Simulation summary

1. MgMo2O4 (F-43m), temperature: 300: r2SCAN meta-GGA κL,c(300 K) from DFT (r2SCAN) + phonon BTE 11.12 W/(m K)
2. Ba₃Rh₂In₂ intermetallic (Pbcm): r2SCAN+rVV10 ratio of the second-largest to the largest principal plasma energy 0.92, planar-surface αs 45 %, visible light transmittance of a film 200 nm thick 0.00 %, localised surface plasmon Q factor (−ε1/ε2) for 555 nm light 0.33, reflectance (555 nm) 54 %, absolute reflectance anisotropy between polarizations at 555 nm 13 points
3. magnesium mercury zinc selenide (Mg₂HgZn₂Se₅) (I-4m2): r2SCAN meta-GGA crystal density 5.07 g/cm^3, energy relative to competing phases 22 meV/atom, cohesive energy (E_coh) 2.91 eV atom⁻¹
4. Y₄Mg₃Sn intermetallic (Im-3m), spin-orbit: if heavy: the Boltzmann equation for a metal (on r2SCAN's electron-phonon coupling, with PBEsol's spin-orbit correction) r2SCAN electron-phonon resistivity at 300 K, SOC-corrected where applicable 30.01 micro-ohm cm, r2SCAN electron-phonon resistivity at 300 K in the lowest-resistivity direction, including any SOC correction 30.01 micro-ohm cm, r2SCAN electrical resistivity anisotropy ratio (max/min, including any SOC correction) 1.00, r2SCAN electron mean free path at 300 K, including any spin-orbit correction 6.0 nm, Drude momentum relaxation time of electrons at 300 K in r2SCAN, with any spin-orbit coupling correction included 13.4 fs, line resistivity at 8 nm linewidth and 300 K (square cross-section, r2SCAN with any spin-orbit coupling correction) 50.1 micro-ohm cm
5. Al1 Cd1 Sb1 Se1 (Pmn2₁): r2SCAN+rVV10 bulk modulus B0 53 GPa
6. Li3FeF6 (R-3): r2SCAN meta-GGA (remark: the magnetic order is undecided) net magnetic moment μ 0.00 μ_B/atom
7. HfCoBi (Pmma): r2SCAN+rVV10 crystal density 11.29 g/cm^3, cohesive energy (E_coh) 4.98 eV atom⁻¹, DOS at the Fermi level 0.48 per eV per atom
8. γ-lithium metaborate, temperature: 900, bands: hse06, doping: 19: Boltzmann transport at a constant relaxation time (r2SCAN's bands fitted to HSE06's, with spin-orbit coupling) Seebeck coefficient at 900 K and a hole concentration of 10¹⁹ cm⁻³ in the constant relaxation time approximation 674 μV K⁻¹, transport effective mass at a hole density of 10¹⁹ cm⁻³ and 900 K 2.99 m_0, Fermi surface complexity factor at a hole concentration of 10¹⁹ cm⁻³ and 900 K 3.0, p-type power factor maximised over carrier concentration at 900 K for a 10 fs scattering time 71.9 μW/(cm K²), maximum p-type power factor along the best axis at 900 K (τ = 10 fs) 76.8 μW/(cm K²), p-type power factor anisotropy at 900 K (best-axis peak over worst-axis value at the same doping) 1.1